Calculated properties

* rhombohedral Ba₃Pd₂Pt₇ (R3̄m): DFT (r2SCAN) bare plasma frequency ωpl 2.83 eV, root-mean-square Fermi velocity 3.52 ×10⁵ m/s, ρλ 24.0 ×10⁻¹⁶ Ω m², minimum plasma frequency 1.26 eV, ħω_p (max) 3.35 eV, product of resistivity and electron mean free path along the most favourable axis 17.5 ×10⁻¹⁶ Ω m²
* tetragonal Nb₂IrAu (P4/mmm): DFT (r2SCAN) bare plasma frequency ωpl 6.12 eV, root-mean-square Fermi velocity 6.02 ×10⁵ m/s, ρλ 8.27 ×10⁻¹⁶ Ω m², minimum plasma frequency 4.29 eV, ħω_p (max) 6.85 eV, product of resistivity and electron mean free path along the most favourable axis 6.61 ×10⁻¹⁶ Ω m²
* Sr2Rh4GaAs3 (P-4m2): DFT (r2SCAN) bare plasma frequency ωpl 3.47 eV, root-mean-square Fermi velocity 4.15 ×10⁵ m/s, ρλ 18.4 ×10⁻¹⁶ Ω m², minimum plasma frequency 2.71 eV, ħω_p (max) 3.80 eV, product of resistivity and electron mean free path along the most favourable axis 15.5 ×10⁻¹⁶ Ω m²
* monoclinic La₆RuGa₃ (P2₁/c): DFT (r2SCAN) bare plasma frequency ωpl 1.68 eV, root-mean-square Fermi velocity 2.08 ×10⁵ m/s, ρλ 39.8 ×10⁻¹⁶ Ω m², minimum plasma frequency 1.55 eV, ħω_p (max) 1.76 eV, product of resistivity and electron mean free path along the most favourable axis 37.7 ×10⁻¹⁶ Ω m²
* rhombohedral Tl₆RuO₆ (R3̄): DFT (r2SCAN) bare plasma frequency ωpl 1.32 eV, root-mean-square Fermi velocity 2.68 ×10⁵ m/s, ρλ 77.7 ×10⁻¹⁶ Ω m², minimum plasma frequency 1.32 eV, ħω_p (max) 1.34 eV, product of resistivity and electron mean free path along the most favourable axis 77.7 ×10⁻¹⁶ Ω m²
* YTi2Pt2 (I4/mmm): DFT (r2SCAN) bare plasma frequency ωpl 3.83 eV, root-mean-square Fermi velocity 3.85 ×10⁵ m/s, ρλ 13.7 ×10⁻¹⁶ Ω m², minimum plasma frequency 3.81 eV, ħω_p (max) 3.85 eV, product of resistivity and electron mean free path along the most favourable axis 13.1 ×10⁻¹⁶ Ω m²
* orthorhombic AlZr₆N₄ (Cmcm): DFT (r2SCAN) bare plasma frequency ωpl 3.01 eV, root-mean-square Fermi velocity 3.67 ×10⁵ m/s, ρλ 21.8 ×10⁻¹⁶ Ω m², minimum plasma frequency 2.25 eV, ħω_p (max) 3.89 eV, product of resistivity and electron mean free path along the most favourable axis 13.6 ×10⁻¹⁶ Ω m²
* La3Pt7Ag2 (R-3m): DFT (r2SCAN) bare plasma frequency ωpl 2.75 eV, root-mean-square Fermi velocity 3.20 ×10⁵ m/s, ρλ 22.8 ×10⁻¹⁶ Ω m², minimum plasma frequency 2.65 eV, ħω_p (max) 2.93 eV, product of resistivity and electron mean free path along the most favourable axis 20.1 ×10⁻¹⁶ Ω m²
* Nb2Pt9Al (P4/mmm): DFT (r2SCAN) bare plasma frequency ωpl 2.43 eV, root-mean-square Fermi velocity 2.29 ×10⁵ m/s, ρλ 21.4 ×10⁻¹⁶ Ω m², minimum plasma frequency 1.70 eV, ħω_p (max) 2.72 eV, product of resistivity and electron mean free path along the most favourable axis 16.8 ×10⁻¹⁶ Ω m²
* monoclinic Sc₆GaTe₃S₂ (C2/m): DFT (r2SCAN) bare plasma frequency ωpl 3.36 eV, root-mean-square Fermi velocity 4.49 ×10⁵ m/s, ρλ 20.0 ×10⁻¹⁶ Ω m², minimum plasma frequency 2.02 eV, ħω_p (max) 3.91 eV, product of resistivity and electron mean free path along the most favourable axis 14.6 ×10⁻¹⁶ Ω m²
* Ni3CoSe6 (R3): DFT (r2SCAN) bare plasma frequency ωpl 2.29 eV, root-mean-square Fermi velocity 2.61 ×10⁵ m/s, ρλ 26.5 ×10⁻¹⁶ Ω m², minimum plasma frequency 2.22 eV, ħω_p (max) 2.43 eV, product of resistivity and electron mean free path along the most favourable axis 23.9 ×10⁻¹⁶ Ω m²
* rhombohedral Zn₂InAl (R3̄m): DFT (r2SCAN) bare plasma frequency ωpl 9.13 eV, root-mean-square Fermi velocity 14.1 ×10⁵ m/s, ρλ 8.84 ×10⁻¹⁶ Ω m², minimum plasma frequency 6.73 eV, ħω_p (max) 10.12 eV, product of resistivity and electron mean free path along the most favourable axis 7.29 ×10⁻¹⁶ Ω m²
* hexagonal Gd₇Pd₃ (P6₃mc): DFT (r2SCAN) bare plasma frequency ωpl 1.47 eV, root-mean-square Fermi velocity 2.00 ×10⁵ m/s, ρλ 51.4 ×10⁻¹⁶ Ω m², minimum plasma frequency 1.29 eV, ħω_p (max) 1.76 eV, product of resistivity and electron mean free path along the most favourable axis 35.1 ×10⁻¹⁶ Ω m²
* Sc3Hf2Si4 (P41212): DFT (r2SCAN) bare plasma frequency ωpl 1.64 eV, root-mean-square Fermi velocity 1.77 ×10⁵ m/s, ρλ 34.7 ×10⁻¹⁶ Ω m², minimum plasma frequency 0.91 eV, ħω_p (max) 1.90 eV, product of resistivity and electron mean free path along the most favourable axis 26.3 ×10⁻¹⁶ Ω m²
* monoclinic Sc₅O (C2/c): DFT (r2SCAN) bare plasma frequency ωpl 1.37 eV, root-mean-square Fermi velocity 1.39 ×10⁵ m/s, ρλ 38.9 ×10⁻¹⁶ Ω m², minimum plasma frequency 1.16 eV, ħω_p (max) 1.61 eV, product of resistivity and electron mean free path along the most favourable axis 29.3 ×10⁻¹⁶ Ω m²
* Pd4CuIn3 (P4/mmm): DFT (r2SCAN) bare plasma frequency ωpl 6.62 eV, root-mean-square Fermi velocity 9.31 ×10⁵ m/s, ρλ 10.8 ×10⁻¹⁶ Ω m², minimum plasma frequency 5.99 eV, ħω_p (max) 6.91 eV, product of resistivity and electron mean free path along the most favourable axis 9.65 ×10⁻¹⁶ Ω m²
* C15 Laves phase CeMg₂: DFT (r2SCAN) bare plasma frequency ωpl 2.73 eV, root-mean-square Fermi velocity 2.88 ×10⁵ m/s, ρλ 21.0 ×10⁻¹⁶ Ω m²
* rhombohedral LaRh₂IrGa₄ (R3̄m): DFT (r2SCAN) bare plasma frequency ωpl 4.18 eV, root-mean-square Fermi velocity 6.43 ×10⁵ m/s, ρλ 19.4 ×10⁻¹⁶ Ω m², minimum plasma frequency 2.09 eV, ħω_p (max) 4.90 eV, product of resistivity and electron mean free path along the most favourable axis 14.2 ×10⁻¹⁶ Ω m²
* monoclinic Co₂Rh₄Ir₅ (C2/m): DFT (r2SCAN) bare plasma frequency ωpl 4.49 eV, root-mean-square Fermi velocity 3.14 ×10⁵ m/s, ρλ 8.65 ×10⁻¹⁶ Ω m², minimum plasma frequency 2.88 eV, ħω_p (max) 6.43 eV, product of resistivity and electron mean free path along the most favourable axis 4.73 ×10⁻¹⁶ Ω m²
* orthorhombic Y₄Pt₃Si (Pmm2): DFT (r2SCAN) bare plasma frequency ωpl 3.45 eV, root-mean-square Fermi velocity 4.05 ×10⁵ m/s, ρλ 19.0 ×10⁻¹⁶ Ω m², minimum plasma frequency 1.86 eV, ħω_p (max) 4.09 eV, product of resistivity and electron mean free path along the most favourable axis 14.0 ×10⁻¹⁶ Ω m²
* monoclinic Hf₃Zr₂As₂ (C2/m): DFT (r2SCAN) bare plasma frequency ωpl 2.88 eV, root-mean-square Fermi velocity 2.96 ×10⁵ m/s, ρλ 19.2 ×10⁻¹⁶ Ω m², minimum plasma frequency 2.42 eV, ħω_p (max) 3.10 eV, product of resistivity and electron mean free path along the most favourable axis 16.5 ×10⁻¹⁶ Ω m²
* orthorhombic Ca₄RhSn₈ (Pmm2): DFT (r2SCAN) bare plasma frequency ωpl 3.67 eV, root-mean-square Fermi velocity 5.30 ×10⁵ m/s, ρλ 21.0 ×10⁻¹⁶ Ω m², minimum plasma frequency 2.06 eV, ħω_p (max) 4.55 eV, product of resistivity and electron mean free path along the most favourable axis 13.9 ×10⁻¹⁶ Ω m²
* monoclinic Sc₆Ge₂SbS₃ (C2/m): DFT (r2SCAN) bare plasma frequency ωpl 3.15 eV, root-mean-square Fermi velocity 5.79 ×10⁵ m/s, ρλ 30.0 ×10⁻¹⁶ Ω m², minimum plasma frequency 2.80 eV, ħω_p (max) 3.46 eV, product of resistivity and electron mean free path along the most favourable axis 25.7 ×10⁻¹⁶ Ω m²
* cubic La₆CoRuIn₂ (Fm3̄m): DFT (r2SCAN) bare plasma frequency ωpl 3.47 eV, root-mean-square Fermi velocity 3.88 ×10⁵ m/s, ρλ 17.5 ×10⁻¹⁶ Ω m²
* orthorhombic Mn₃CoRu₂As₃ (Amm2): DFT (r2SCAN) bare plasma frequency ωpl 2.62 eV, root-mean-square Fermi velocity 3.19 ×10⁵ m/s, ρλ 25.0 ×10⁻¹⁶ Ω m², minimum plasma frequency 2.01 eV, ħω_p (max) 3.36 eV, product of resistivity and electron mean free path along the most favourable axis 16.4 ×10⁻¹⁶ Ω m²
* tetragonal La₅Rh₂Ag (I4/mcm): DFT (r2SCAN) bare plasma frequency ωpl 2.39 eV, root-mean-square Fermi velocity 2.49 ×10⁵ m/s, ρλ 23.8 ×10⁻¹⁶ Ω m², minimum plasma frequency 2.27 eV, ħω_p (max) 2.45 eV, product of resistivity and electron mean free path along the most favourable axis 22.8 ×10⁻¹⁶ Ω m²
* La4PN2 (Cmcm): DFT (r2SCAN) bare plasma frequency ωpl 2.41 eV, root-mean-square Fermi velocity 3.25 ×10⁵ m/s, ρλ 29.1 ×10⁻¹⁶ Ω m², minimum plasma frequency 1.65 eV, ħω_p (max) 3.17 eV, product of resistivity and electron mean free path along the most favourable axis 18.0 ×10⁻¹⁶ Ω m²
* U3Np2PuN6 (C2/m): DFT (r2SCAN) bare plasma frequency ωpl 1.66 eV, root-mean-square Fermi velocity 1.77 ×10⁵ m/s, ρλ 34.7 ×10⁻¹⁶ Ω m², minimum plasma frequency 1.41 eV, ħω_p (max) 1.90 eV, product of resistivity and electron mean free path along the most favourable axis 28.6 ×10⁻¹⁶ Ω m²
* CeNiGa (P-62m): DFT (r2SCAN) bare plasma frequency ωpl 1.94 eV, root-mean-square Fermi velocity 2.07 ×10⁵ m/s, ρλ 30.2 ×10⁻¹⁶ Ω m², minimum plasma frequency 1.53 eV, ħω_p (max) 2.56 eV, product of resistivity and electron mean free path along the most favourable axis 16.6 ×10⁻¹⁶ Ω m²
* orthorhombic Ca₄Pt₃Ge (Pmm2): DFT (r2SCAN) bare plasma frequency ωpl 3.18 eV, root-mean-square Fermi velocity 4.39 ×10⁵ m/s, ρλ 24.5 ×10⁻¹⁶ Ω m², minimum plasma frequency 1.48 eV, ħω_p (max) 3.89 eV, product of resistivity and electron mean free path along the most favourable axis 17.1 ×10⁻¹⁶ Ω m²
* MgIn (Pmma): DFT (r2SCAN) bare plasma frequency ωpl 8.49 eV, root-mean-square Fermi velocity 13.5 ×10⁵ m/s, ρλ 9.81 ×10⁻¹⁶ Ω m², minimum plasma frequency 8.19 eV, ħω_p (max) 8.69 eV, product of resistivity and electron mean free path along the most favourable axis 9.42 ×10⁻¹⁶ Ω m²
* orthorhombic NaGaGeTe₃ (Cmcm): r2SCAN+rVV10 bare plasma frequency ωpl 0.67 eV, root-mean-square Fermi velocity 3.90 ×10⁵ m/s, ρλ 461 ×10⁻¹⁶ Ω m², minimum plasma frequency 0.33 eV, ħω_p (max) 0.91 eV, product of resistivity and electron mean free path along the most favourable axis 281 ×10⁻¹⁶ Ω m²